First-principles data

At the PET-MAD-S 1.6 (machine-learned potential) level, Ga2NP (space group P3m1, No. 156) (at 5 GPa) shows an average volume per atom of 15.0 Å³/atom.
According to PET-OMat-S (machine-learned potential), ThGa (space group R-3m, No. 166) (remark: doubtful: it relaxed to a cell whose proportions differ from the given one's by over 8%) has a relative total energy (Pnma phase taken as zero) of 249.9 meV/atom.
At the MACE-MPA-0 (machine-learned potential) level, CuAu-type Ga0.5In0.5P shows an average volume per atom of 23.8 Å³/atom.
According to PBE+D3(BJ), LuS (space group P6_3/mmc, No. 194) has a theoretical bandgap of 0.00 eV.